RbTlB₂Br₈ [R3̄] was studied in r2SCAN+rVV10, where its E_above_hull equals 6 meV/atom, its E_coh equals 3.19 eV/atom, its calculated density equals 4.33 g/cm³ and its energy of formation including the spin-orbit interaction equals -0.869 eV/atom. Within r2SCAN+SOC, γ-BaP₂O₆ is found to have an energy separation of the spin-split valence bands of 0.00 meV, a linear-in-k valence-band spin-splitting parameter of 0.00 eV Å, a spin splitting of the conduction band of 0.00 meV and a conduction band spin splitting parameter αc of 0.00 eV Å.